DFT results

DFT-r2SCAN gives SrPa9O20 (P-1) a Pa–O nearest-neighbor distance of 2.28 angstrom and a Sr–O nearest-neighbor distance of 2.52 angstrom.
r2SCAN+rVV10 predicts that Au4 Bi2 Sb1 Sn1 (I4/mmm) has a dip position in the reflection spectrum of 580 nm and a dip reflectance of 79 %.
DFT-r2SCAN predicts that Rb2NaInO3 (Cmme) has an average QTAIM charge of Rb of 0.81 e, an average QTAIM charge of Na of 0.86 e, an average QTAIM charge of In of 1.72 e and an average QTAIM charge of O of -1.40 e.
DFT-HSE06 predicts that As4 Fe1 (C222$_1$) has a theoretical min. direct gap of 1.61 eV and a theoretical SOC-corrected band gap of 1.47 eV.
r2SCAN+rVV10 predicts that As4 La5 N1 (I4) has a formation enthalpy of -1.68 eV per atom.
DFT-HSE06 gives C4H12CuN10O8 (P21/c) a theoretical min. direct gap of 2.86 eV.
DFT-HSE06 predicts that O6 Pm2 Rh1 Sc1 (P2$_1$/c) (remark: 4f levels left out) has a theoretical min. direct gap of 3.68 eV.
r2SCAN+rVV10 predicts that Mo3 S4 Se2 Te2 W1 (P3m1) has a real part of the dielectric function at 633 nm of 17 and an imaginary relative permittivity (2nk) at 633 nm of 8.7.
DFT-r2SCAN predicts that As1 C2 Cr4 Zn1 (P$\bar{6}$m2) has a density of electronic states at ε$_F$ of 0.35 per eV per atom.
r2SCAN with spin–orbit coupling gives C$_4$H$_2$O$_4$N$_2$ (P2$_1$/c) a valence-band spin splitting Δ$_v$ of 0.00 meV, a coefficient α of the SOC-induced valence-band spin splitting of 0.00 eV Å, a spin splitting of the conduction band of 0.00 meV and a conduction-band spin-splitting coefficient α of 0.00 eV Å.
r2SCAN+rVV10 gives Br7 Na3 Tc1 (Cm) an electron effective mass m$_n$* (density of states) of 6.6 m_e, an effective conduction band density of states (300 K) of 4.3e+20 per cm³, a ΔE to next CB (same spin) of 0.00 eV, a hole effective mass of 24 m_e, a hole DOS effective mass of 11 m_e and a N$_v$ at 300 K of 9.2e+20 per cm³.
DFT-r2SCAN gives Ba1 Rh4 Y1 (F$\bar{4}$3m) an electron occupation of the 5p subshell per barium atom of 5.8, a normalized first moment of the occupied Ba 5p projected density of states about E$_F$ of -12.86 eV, an electron occupation of the 4d subshell per yttrium atom of 2.1, a normalized first moment of the occupied Y 4d projected density of states about E$_F$ of -2.28 eV, an electron occupation of the 4d subshell per rhodium atom of 8.4 and a normalized first moment of the occupied Rh 4d projected density of states about E$_F$ of -2.07 eV.